Computed values

tetragonal Ta₄Nb₅Rh in P4/mmm, (101) surface plane, 9.6 Å slab by DFT (PBEsol) -> electronic density of states near the Fermi level (within about 0.2 eV) 0.995 states/eV per atom
Y₄PtIn₃, (110) surface slab, ca. 10 Å thick, in the ordered crystal's own setting by DFT (PBEsol) -> electronic density of states near the Fermi level (within about 0.2 eV) 0.748 states/eV per atom